Simulation summary

formula, symmetry, case, functional, result
YAP (yttrium monoaluminate), -, "Ta-for-Y substitution (Ta_Y), 1-in-8 replacement", DFT-HSE06, calculated largest energy gap near the Fermi level 4.279 eV; calculated highest occupied to lowest unoccupied eigenvalue gap 2.308 eV; cell spin magnetic moment 2 Bohr magnetons
rhombohedral bismuth iron oxide, R3c, "Na-for-Fe substitution (Na_Fe), 1-in-8 replacement", DFT-HSE06, calculated largest energy gap near the Fermi level 1.864 eV; calculated highest occupied to lowest unoccupied eigenvalue gap 0.000 eV; cell spin magnetic moment 3 Bohr magnetons; max. atomic spin moment m_s 4.124 Bohr magnetons
KSnFBr2, P21/m, "neutral Br vacancy (5-fold site), 30-atom cell", HSE06+D3(BJ), calculated largest energy gap near the Fermi level 1.711 eV; calculated highest occupied to lowest unoccupied eigenvalue gap 1.165 eV; cell spin magnetic moment 1 Bohr magnetons; max. atomic spin moment m_s 0.087 Bohr magnetons
orthorhombic TiYNO₂, I2₁2₁2₁, "C-for-N substitution (C_N), 1-in-8 replacement", GW (G₀W₀@HSE06), calculated largest energy gap near the Fermi level 1.309 eV; calculated highest occupied to lowest unoccupied eigenvalue gap 1.309 eV